At the r2SCAN+U level, Y2CoMnO6 [P2_1/c] shows a mass per unit volume of 5.86 g cm⁻³.
According to r²SCAN, Ca4Cu3Zn5 [Pm] has a mass per unit volume of 4.77 g cm⁻³, a ΔE vs. competing phases of 11 meV atom⁻¹, an E_coh per atom of 2.51 eV/atom and a D(EF) of 0.51 per eV per atom.
At the r²SCAN level, ReOCl3 (rhenium oxytrichloride) [P4_2/mnm] shows a mass per unit volume of 4.62 g cm⁻³, a ΔE vs. competing phases of 18 meV atom⁻¹, an E_coh per atom of 3.94 eV/atom and a D(EF) of 0.37 per eV per atom.
At the GGA-PBE level, YHfNbO6 [P-1] shows a mass per unit volume of 6.92 g cm⁻³ and an E_coh per atom of 7.25 eV/atom.
At the r2SCAN+rVV10 level, Au2BrCl [Cmm2] shows a mass per unit volume of 8.13 g cm⁻³ and an E_coh per atom of 2.80 eV/atom.
According to r2SCAN+U, Al6CrGeO11(OH)3 [P1] has a mass per unit volume of 4.25 g cm⁻³ and a ΔE vs. competing phases of 44 meV atom⁻¹.
At the r²SCAN level, CsAu2F7 [C2/c] shows a mass per unit volume of 5.80 g cm⁻³, a ΔE vs. competing phases of -5 meV atom⁻¹ and an E_coh per atom of 3.01 eV/atom.
According to r²SCAN, RbZrS2 [P63/mmc] has a mass per unit volume of 4.22 g cm⁻³, an E_coh per atom of 4.81 eV/atom and a D(EF) of 0.42 per eV per atom.
According to r2SCAN+rVV10, Rb5(AsO4)(ClO4)2 [R3m] has a mass per unit volume of 3.47 g cm⁻³, a ΔE vs. competing phases of 59 meV atom⁻¹ and an E_coh per atom of 3.39 eV/atom.
At the r²SCAN level, Fe3GeN [I4/mcm] shows a mass per unit volume of 7.53 g cm⁻³, a ΔE vs. competing phases of 124 meV atom⁻¹, an E_coh per atom of 4.51 eV/atom and a D(EF) of 0.56 per eV per atom.
According to optB86b-vdW, HSi2O3Cl [R3] has a mass per unit volume of 1.94 g cm⁻³ and a ΔE vs. competing phases of 34 meV atom⁻¹.
At the r²SCAN level, RbLaTi2O6 [Pmm2] shows a mass per unit volume of 5.61 g cm⁻³ and an E_coh per atom of 6.41 eV/atom.
At the r²SCAN level, AuV2S4 [Imm2] shows a mass per unit volume of 5.23 g cm⁻³, a ΔE vs. competing phases of 27 meV atom⁻¹ and an E_coh per atom of 4.41 eV/atom.
At the GGA-PBE level, YCrO4 (yttrium chromate(V)) [I4_1/amd] shows a mass per unit volume of 4.22 g cm⁻³, a ΔE vs. competing phases of -42 meV atom⁻¹, an E_coh per atom of 6.11 eV/atom and a D(EF) of 0.76 per eV per atom.
At the r2SCAN+rVV10 level, Tl2NiPdCl6 [Fm-3m] shows a mass per unit volume of 5.74 g cm⁻³, a ΔE vs. competing phases of 31 meV atom⁻¹ and an E_coh per atom of 3.22 eV/atom.
According to r2SCAN+U+rVV10, Tl3Fe2Cl9 [P-3m1] has a mass per unit volume of 5.04 g cm⁻³.
At the r²SCAN level, AgVP2S6 [P2/c] shows a mass per unit volume of 3.17 g cm⁻³, a ΔE vs. competing phases of -16 meV atom⁻¹ and an E_coh per atom of 3.74 eV/atom.
According to r²SCAN, Zr2Be3Si [P-6m2] has a mass per unit volume of 4.70 g cm⁻³, a ΔE vs. competing phases of 44 meV atom⁻¹, an E_coh per atom of 5.07 eV/atom and a D(EF) of 0.37 per eV per atom.
According to r²SCAN, LaRu2As2 [I4/mmm] has a mass per unit volume of 8.54 g cm⁻³, a ΔE vs. competing phases of 8 meV atom⁻¹, an E_coh per atom of 5.32 eV/atom and a D(EF) of 0.47 per eV per atom.
At the r²SCAN level, OsP4 (osmium tetraphosphide) [C2/c] shows a mass per unit volume of 6.50 g cm⁻³, a ΔE vs. competing phases of 26 meV atom⁻¹ and an E_coh per atom of 4.77 eV/atom. In experiments on OsP4 (r (CdP4 type), P21/c), the density is 6.78 g/cm³ (298 K, X-ray density).
According to r²SCAN, CsLiAlF5 [P-6m2] has a mass per unit volume of 3.19 g cm⁻³, a ΔE vs. competing phases of 107 meV atom⁻¹ and an E_coh per atom of 4.72 eV/atom.
At the r2SCAN+rVV10 level, KNiAsO4 [R-3] shows a mass per unit volume of 3.89 g cm⁻³ and an E_coh per atom of 4.53 eV/atom.
At the r²SCAN level, NaBeAsO4 [I-4] shows a mass per unit volume of 3.37 g cm⁻³, a ΔE vs. competing phases of -64 meV atom⁻¹ and an E_coh per atom of 4.81 eV/atom.
At the r²SCAN level, V4C2N [P2/c] shows a mass per unit volume of 5.82 g cm⁻³, a ΔE vs. competing phases of 40 meV atom⁻¹, an E_coh per atom of 6.34 eV/atom and a D(EF) of 0.62 per eV per atom.
At the r2SCAN+U level, MnFeRe2O8 [Cm] shows a mass per unit volume of 7.68 g cm⁻³ and a ΔE vs. competing phases of 19 meV atom⁻¹.
At the r²SCAN level, Rb6Ag2OS [Fm-3m] shows a mass per unit volume of 3.08 g cm⁻³, a ΔE vs. competing phases of 126 meV atom⁻¹ and an E_coh per atom of 2.17 eV/atom.
According to r2SCAN+rVV10, Ba2LaAs2 [R-3m] has a mass per unit volume of 4.46 g cm⁻³, an E_coh per atom of 4.31 eV/atom and a D(EF) of 0.323 per eV per atom.
At the r²SCAN level, Ho2NiPt7 [P4/mmm] shows a mass per unit volume of 17.93 g cm⁻³, a ΔE vs. competing phases of 26 meV atom⁻¹ and a D(EF) of 0.68 per eV per atom.
According to r²SCAN, BaZrO3 (barium zirconate) [Pm-3m] has a mass per unit volume of 6.18 g cm⁻³, a ΔE vs. competing phases of -69 meV atom⁻¹ and an E_coh per atom of 6.85 eV/atom. Experiment gives BaZrO3 (cubic, Pm-3m) a density of 6.26 g/cm³ (theoretical density).
According to r²SCAN, PtCuSi [Pnma] has a mass per unit volume of 11.06 g cm⁻³, a ΔE vs. competing phases of 70 meV atom⁻¹, an E_coh per atom of 5.14 eV/atom and a D(EF) of 0.28 per eV per atom.
At the r²SCAN level, CaTa2O6 (calcium metatantalate) [P-31m] shows a mass per unit volume of 6.91 g cm⁻³, a ΔE vs. competing phases of 46 meV atom⁻¹ and an E_coh per atom of 7.14 eV/atom.
According to r²SCAN, LiEu2NiN2 [Pmmm] has a mass per unit volume of 6.85 g cm⁻³, a ΔE vs. competing phases of 3 meV atom⁻¹, an E_coh per atom of 4.18 eV/atom and a D(EF) of 0.65 per eV per atom.